Calculated properties

According to WC, a nanosheet of tungsten disulphide (in-plane strain: -0.8%, biaxial) has a softest optical mode frequency at q = 0 (negative if unstable) of 295.4 1/cm.
According to PET-OMAD-S (machine-learned potential), Ge3N8SiZr2 in Cm, #8 has a softest optical mode frequency at q = 0 (negative if unstable) of 88.59 1/cm.